DFT results

At the r²SCAN level, MnTiSe4 (P2/m) (remark: the magnetic order is undecided) shows a highest magnetic moment on any atom of 3.26 μB, a μ$_{0M}$ of 0.26 T, an abs((N_↑ − N_↓)/(N_↑ + N_↓)) at E$_F$ of 77 % and a magnetic energy difference ΔE = E$_{other}$ − E$_{FM}$ (lowest-energy other order) of 2 meV per magnetic atom.
According to r2SCAN+rVV10, the orthorhombic silver indium sulfide(010) surface has a surface energy γ of 0.5 J/m^2.
At the r²SCAN level, ThWB$_4$ (#65) shows a volume of 11 Å^3/atom.
At the derived from HSE06 and from r2SCAN's bands fitted to HSE06's (with spin-orbit coupling) level, HgZn$_2$Se$_3$ (#44) (temperature: 300, bands: hse06, carriers: holes, doping: 19) shows a theoretical band gap in the presence of spin-orbit coupling of 1.22 eV.
At the Ziman's formula (on r2SCAN's electron-phonon coupling, with PBEsol's spin-orbit correction) level, Th$_2$C$_2$As (#15) shows a temperature coefficient of the phonon-limited resistivity at 300 K (r2SCAN, with any spin-orbit correction) of 0.367 % per K.
At the r²SCAN level, titanium tin carbide MAX phase (#194) shows a volume of 15 Å^3/atom.
At the r2SCAN+D4 level, Ho$_4$Ir$_3$ (#166) shows a B$_0$ of 118 GPa.
At the AMSET (on r2SCAN's bands) level, cubic LaAlO3 (Pm-3m) shows an electron mobility (μ$_e$) in the PD of 39.8 cm2/V·s and a mobility μ$_p$ of holes in the photodiode material of 9.3 cm2/V·s.
According to r2SCAN+rVV10, MgSnAs$_2$ (#115) has a theoretical bandgap energy of 0.3 eV.
At the r²SCAN level, YCoGa3Ge (Cmcm) shows a D$_{calc}$ of 7.07 g/cm^3, a decomposition energy ΔE$_d$ (compound minus competing phases) of 44 meV/atom, a cohesive energy (E$_{coh}$) of 3.99 eV/atom and a DOS(E$_F$) of 0.32 per eV per atom.
According to G0W0@r2SCAN, A15 Mo3Ge (Pm-3n) has a G0W0 electron lifetime at 2 eV of 9.3 fs, an electron IMFP at 2 eV (G0W0) of 3.14 nm, an electron IMFP at 5 eV (G0W0) of 0.8 nm, a τ$_h$ at 2 eV (G₀W₀) of 15.3 fs and a hot-hole inelastic mean free path λ$_h$ at 2 eV from one-shot GW of 4.3 nm.
According to r²SCAN, Pt$_3$Au (#221) has a Fermi velocity (RMS average) of 5.58 10⁵ m/s, a plasma frequency ω$_p$ along a of 6.89 eV, an intraband plasma frequency for b-axis polarisation of 6.89 eV and a plasma frequency along the c axis of 6.89 eV.
According to r2SCAN+rVV10, CdSbS$_2$Cl (#62) has a B$_0$ of 44 GPa.
At the Meep, on r2SCAN level, Sr$_2$RhO$_4$ (distrontium rhodate) (#139) shows a wire-grid polarizer extinction ratio at 248 nm of 20.0 dB and a wire-grid transmission for the passed polarisation at 248 nm of 54 %.
According to r²SCAN, K$_2$MnF$_6$ (potassium hexafluoromanganate(IV)) (#225) has a G of 12 GPa and a tensile modulus of 30 GPa.
At the Boltzmann equation in r2SCAN+U level, FeIrO4 (I41md) (remark: without scattering by electrons or spins) shows a ratio of maximum to minimum directional lattice thermal conductivity at 300 K from the Boltzmann transport equation with r2SCAN+U of 1.07, a lattice thermal conductivity along the least conductive direction at 300 K (BTE, r2SCAN+U) of 17.60 W/m-K and an isotropically averaged lattice contribution to the thermal conductivity at 300 K (DFT+U, r2SCAN functional) of 18.5 W/m-K.
At the HSE06 with spin-orbit coupling level, beta-lead(II) oxide (#57) shows a HSE06 direct–fundamental gap difference including SOC of 0.32 eV and a decrease in the HSE06 bandgap on including SOC of 0.11 eV.
At the r²SCAN level, Cu$_2$Ga$_3$ (#164) shows a heat of formation of 0.0 eV/atom.
According to r2SCAN+rVV10, the Li$_2$CeP$_2$(0001) surface (#164) has a surface energy γ of 0.5 J/m^2.
At the full matrix elements in PBEsol, on HSE06's bands level, Li$_2$WS$_4$ (#121) shows a μ$_e$ from full e–ph matrix elements of 58 cm2/V·s.
At the r²SCAN level, Hf9W4As (P63/mmc) shows a volume of 20 Å^3/atom.
At the r²SCAN level, Ti$_3$CBi (#63) shows a volume of 16 Å^3/atom.
At the r²SCAN level, Ti2Ni3Cu3 (R32) shows a theoretical bandgap energy of 0.0 eV.
According to r²SCAN, Ti5VC5 (C2/m) has a magnetic moment of 0.0 μB/atom.